Calculations on zinc blende CdS (F-43m) (-1.5% biaxial strain in the (001) plane, other dimensions held) with r2SCAN+D3(BJ) yield a strain energy of 5.089 meV atom⁻¹ and an average in-plane stress (tensile positive) of -2.128 GPa. With PET-OMAD-S (machine-learned potential), we obtain for Li3Ag3Sn2 (Pmm2) (+2% biaxial strain in the (001) plane) a strain energy of 5.064 meV atom⁻¹ and an average in-plane stress (tensile positive) of 2.080 GPa. Calculations on elpasolite (K2NaAlF6) (-2.25% biaxial strain in the (111) plane) with r2SCAN yield a strain energy of 4.631 meV atom⁻¹ and an average in-plane stress (tensile positive) of -2.565 GPa. Calculations on Fe7 W1 (Im-3m) (+2.25% shear strain between [110] and [001]) with EAM (force field) yield a strain energy of 2.490 meV atom⁻¹ and a τ of 2.936 GPa. With Buckingham (force field), we obtain for O2 Ti1 (P3_221) (+2.4% biaxial strain in the (0001) plane, other dimensions held) a strain energy of 11.42 meV atom⁻¹ and an average in-plane stress (tensile positive) of 3.431 GPa. With MACE-MPA-0+D3(BJ) (machine-learned potential), we obtain for CuPt-ordered In0.5Ga0.5P (R3m) (+0.75% biaxial strain in the (0001) plane) a strain energy of 1.166 meV atom⁻¹ and an average in-plane stress (tensile positive) of 1.064 GPa. Calculations on cubic Rb2SiF6 (+1% uniaxial strain along [001]) with PET-OMAD-S (machine-learned potential) yield a strain energy of 0.109 meV atom⁻¹ and a tension-positive uniaxial stress of 0.214 GPa. Calculations on TiTaN2 (P3m1) (+0.8% biaxial strain in the (0001) plane) with PET-MAD-S 1.6 (machine-learned potential) yield a strain energy of 1.494 meV atom⁻¹ and an average in-plane stress (tensile positive) of 2.374 GPa. Calculations on Co1 Cu1 Ta1 (Cmcm) (+3% shear strain between [001] and [010]) with PET-OMat-S (machine-learned potential) yield a strain energy of 2.606 meV atom⁻¹ and a τ of 2.115 GPa. Calculations on Co4 Pd1 (Cmcm) (+3% uniaxial strain along [100]) with MEAM (force field) yield a strain energy of 9.391 meV atom⁻¹ and a tension-positive uniaxial stress of 8.043 GPa. Calculations on TaNbSe3 (P21/m) (-1.5% uniaxial strain along [010]) with PET-OMAD-S (machine-learned potential) yield a strain energy of 1.460 meV atom⁻¹ and a tension-positive uniaxial stress of -1.582 GPa. Calculations on ordered Sn0.125Ge0.875 (Pmm2) (+1.6% biaxial strain in the (001) plane, other dimensions held) with GFN1-xTB (tight binding) yield a strain energy of 5.882 meV atom⁻¹ and an average in-plane stress (tensile positive) of 2.256 GPa. Calculations on Hf1 O3 Sr1 (P4/mbm) (+1.5% uniaxial strain along [110]) with r2SCAN yield a strain energy of 2.544 meV atom⁻¹ and a tension-positive uniaxial stress of 4.152 GPa. With MEAM (force field), we obtain for rock-salt NbC (Fm-3m) (-0.8% biaxial strain in the (001) plane) a strain energy of 2.848 meV atom⁻¹ and an average in-plane stress (tensile positive) of -4.893 GPa. Calculations on RbNaCO3 (P3m1) (-0.5% uniaxial strain along [0001]) with PBEsol yield a strain energy of 0.062 meV atom⁻¹ and a tension-positive uniaxial stress of -0.155 GPa. With PET-OMat-S (machine-learned potential), we obtain for wurtzite ZnS (P63mc) (-2.4% biaxial strain in the (0001) plane, other dimensions held) a strain energy of 12.71 meV atom⁻¹ and an average in-plane stress (tensile positive) of -4.399 GPa. Calculations on Co1 Ni3 Si8 (Pmmm) (+3.6% uniaxial strain along [001], other dimensions held) with GFN1-xTB (tight binding) yield a strain energy of 7.871 meV atom⁻¹ and a tension-positive uniaxial stress of 4.572 GPa. Calculations on cubic perovskite SrTiO3 (+1.6% uniaxial strain along [111], other dimensions held) with PBE yield a strain energy of 2.854 meV atom⁻¹ and a tension-positive uniaxial stress of 4.894 GPa. Calculations on F6 Li1 Mg2 Na1 (Amm2) (-2% biaxial strain in the (100) plane) with PET-OMat-S (machine-learned potential) yield a strain energy of 3.594 meV atom⁻¹ and an average in-plane stress (tensile positive) of -2.748 GPa. Calculations on ferroelectric orthorhombic ZrO2 (+2% biaxial strain in the (001) plane, other dimensions held) with rigid-ion Morse (force field) yield a strain energy of 19.21 meV atom⁻¹ and an average in-plane stress (tensile positive) of 12.76 GPa. With GFN1-xTB (tight binding), we obtain for hcp Ru (+1% biaxial strain in the (0001) plane, other dimensions held) a strain energy of 4.586 meV atom⁻¹ and an average in-plane stress (tensile positive) of 4.861 GPa. With MACE-MPA-0 (machine-learned potential), we obtain for Ge1 Si13 (R3m) (-3% uniaxial strain along [1-100]) a strain energy of 7.446 meV atom⁻¹ and a tension-positive uniaxial stress of -3.844 GPa. Calculations on As3 Ga5 In1 P3 (Cm) (-1.5% biaxial strain in the (001) plane) with PET-OMat-S (machine-learned potential) yield a strain energy of 4.088 meV atom⁻¹ and an average in-plane stress (tensile positive) of -1.932 GPa. Calculations on beta-Ag2Te (P2_1/c) (+1.6% biaxial strain in the (010) plane, other dimensions held) with PBE yield a strain energy of 4.622 meV atom⁻¹ and an average in-plane stress (tensile positive) of 1.911 GPa. Calculations on Ca2Sc2CAs2 (P-6m2) (+3.6% uniaxial strain along [0001], other dimensions held) with PET-MAD-S 1.6 (machine-learned potential) yield a strain energy of 11.07 meV atom⁻¹ and a tension-positive uniaxial stress of 3.934 GPa. Calculations on Sr2RuSnO6 (I4/m) (+0.5% biaxial strain in the (100) plane) with MACE-MPA-0 (machine-learned potential) (remark: not the ground state) yield a strain energy of 0.477 meV atom⁻¹ and an average in-plane stress (tensile positive) of 1.155 GPa. With GFN1-xTB (tight binding), we obtain for Ag1 Br4 Cu3 (P-43m) (-2% biaxial strain in the (001) plane) a strain energy of 2.024 meV atom⁻¹ and an average in-plane stress (tensile positive) of -0.619 GPa. With MACE-MPA-0 (machine-learned potential), we obtain for Hf2 Mo1 Si2 Ti1 (P2_1/m) (+2.4% biaxial strain in the (010) plane, other dimensions held) a strain energy of 22.82 meV atom⁻¹ and an average in-plane stress (tensile positive) of 8.478 GPa. Calculations on B2 Na4 O5 (C2/c) (+2% biaxial strain in the (100) plane) with PET-MAD-S 1.6 (machine-learned potential) yield a strain energy of 2.385 meV atom⁻¹ and an average in-plane stress (tensile positive) of 1.614 GPa. With MACE-MPA-0 (machine-learned potential), we obtain for hcp Mg (P6_3/mmc) (-2.4% biaxial strain in the (11-20) plane) a strain energy of 5.544 meV atom⁻¹ and an average in-plane stress (tensile positive) of -1.592 GPa. With LDA, we obtain for Ge1 Hg2 Se4 (I-4) (+1% biaxial strain in the (100) plane) a strain energy of 0.701 meV atom⁻¹ and an average in-plane stress (tensile positive) of 0.438 GPa. With PET-OMat-S+D3(BJ) (machine-learned potential), we obtain for Na4 O5 Te1 (P-1) (-1.2% biaxial strain in the (100) plane) a strain energy of 1.662 meV atom⁻¹ and an average in-plane stress (tensile positive) of -1.883 GPa.